compound; symmetry; case; theory; remark; result
trigonal SnPtS2Se2; P3m1, #156; selenium-site bismuth (site 1 of 2), 1 in 8; RPBE; doubtful: it includes the strain energy of another functional's geometry; energy of substitution 1.13 eV
cubic AlIn3N4; P-43m, #215; aluminum-site cadmium, 1 in 4; WC; -; calculated ε(lowest unoccupied) − ε(highest occupied) 0.000 eV